Calculated properties

r2SCAN meta-GGA predicts that crednerite (CuMnO2) has a free path beyond which half of the heat is carried at 300 K by the Boltzmann equation in r2SCAN of 91.7 nm and a share of the heat-carrying phonons' scattering that is by four-phonon collisions at 300 K by the Boltzmann equation in r2SCAN of 13.2 %.
r2SCAN+rVV10 gives Ge2Te3 [P-31m] a free path beyond which half of the heat is carried at 300 K by the Boltzmann equation in r2SCAN of 30.6 nm and a share of the heat-carrying phonons' scattering that is by four-phonon collisions at 300 K by the Boltzmann equation in r2SCAN of 6.0 %.